Simulation summary

wurtzite AlN in P6_3mc, La substitutional on Al (LaAl) by HSE06 => nearest-neighbour distance dNN of La (neighbour: N), charge +1 2.22 Å, displacement of La from the lattice site in charge state +1 0.15 Å